Computed values

Q: What does DFT (PBEsol) give for substitutional vanadium on the S site in PdSO4 (C2/c) (site fraction 1/8)?
A: The cell spin magnetic moment is 0.964 μ_B and the maximum spin magnetic moment on a single atom is 0.105 μ_B.

Q: What does r2SCAN meta-GGA give for substitutional Mo on the W site in NbWMn4 (F-43m) (site fraction 1/4) (remark: doubtful)?
A: The cell spin magnetic moment is 26.12 μ_B.

Q: What does DFT (PBEsol) give for substitutional S on the As site (next to 3 Al and 1 In) in In2Al2P3As (R3m) (site fraction 1/6) (remark: doubtful)?
A: The cell spin magnetic moment is 0.343 μ_B and the maximum spin magnetic moment on a single atom is 0.018 μ_B.

Q: What does r2SCAN meta-GGA give for a neutral Fe antisite on the Ti site (site 1 of 2) in Ti2Fe2Rh2GaAl (P-4m2) (32-atom supercell) (remark: doubtful: the moment doesn't fit the electron count, so bands are partly filled on this k-mesh)?
A: The cell spin magnetic moment is 4.222 μ_B and the maximum spin magnetic moment on a single atom is 3.194 μ_B.

Task: estimate the r2SCAN+D3(BJ)-ATM result for a neutral Ta vacancy in AlZrTaO6 (P42nm) (36-atom cell).
Answer: cell spin magnetic moment 5 μ_B and maximum spin magnetic moment on a single atom 1.078 μ_B

Task: estimate the r2SCAN meta-GGA result for substitutional Ge on the In site in a sheet of InSiTe3 (site fraction 1/6) (remark: doubtful).
Answer: cell spin magnetic moment 0.500 μ_B and maximum spin magnetic moment on a single atom 0.056 μ_B

Task: estimate the r2SCAN+rVV10 result for substitutional Ta on the vanadium site in Mg3VO4 (Cmmm) (site fraction 1/4).
Answer: cell spin magnetic moment 0.000 μ_B and maximum spin magnetic moment on a single atom 2.302 μ_B

Task: estimate the AM05 result for a neutral Ti interstitial in MgHfTi2O7 (C2) (33-atom cell) (remark: doubtful: the moment doesn't fit the electron count, so bands are partly filled on this k-mesh).
Answer: cell spin magnetic moment 2.783 μ_B and maximum spin magnetic moment on a single atom 1.209 μ_B

Q: What does DFT (PBEsol) give for substitutional Ni on the Ag site in chalcopyrite AgGaTe2 (site fraction 1/8)?
A: The cell spin magnetic moment is 0.925 μ_B and the maximum spin magnetic moment on a single atom is 0.516 μ_B.

Task: estimate the PBE0 result for As substituting for Te (site 4 of 4) in Cd5HgS2Te4 (P3m1) (1 in 12) (remark: doubtful: a missing or small moment may come from starting with too little spin, or none).
Answer: cell spin magnetic moment 0.000 μ_B and maximum spin magnetic moment on a single atom 0.000 μ_B

Task: estimate the MGGAC result for Cd substituting for Mn in Li2MnBr5 (Cm) (1 in 4).
Answer: cell spin magnetic moment 3 μ_B and maximum spin magnetic moment on a single atom 3.959 μ_B

Task: estimate the DFT-LDA result for substitutional In on the Zn site (next to 3 Se and 1 Te) in Cd3Zn2Se3Te2 (P1) (site fraction 1/6) (remark: doubtful).
Answer: cell spin magnetic moment 0.004 μ_B and maximum spin magnetic moment on a single atom 0.001 μ_B